compound, system, method, remark, C_Q(¹⁷O) [MHz]
reduced-density amorphous InGaZnO4 (ρ = 5.24 g cm⁻³), "O atom (bonded to 1 Ga and 2 Zn; 3.15 Å from the defect) at interstitial H (charge -1; as a hydroxyl; nearest metals Zn at 2.4 Å, Zn at 2.5 Å, Zn at 2.6 Å, In at 3.1 Å and Ga at 3.3 Å)", HSE06 on r²SCAN geometries, "such values missed their lab check; a learned potential made the glass; metals trap two of the electrons, and in HSE06 such forms are almost never as stable as charge +1; includes a lasting rearrangement of the glass; the sign means little, as η is near 1", 4.26